Ru(PF₃) adsorbed on Ru(0001) already carrying 5.9 CO adsorbates per square nanometre, cell cross-section 1.02 nm^2 / rev-vdW-DF2 / minimum Ru(ads)-Ru(surf) bond distance: 2.57 Å / internal Ru-P bond length of the adsorbate: 2.22 Å / maximum F-P bond length within the adsorbate: 1.58 Å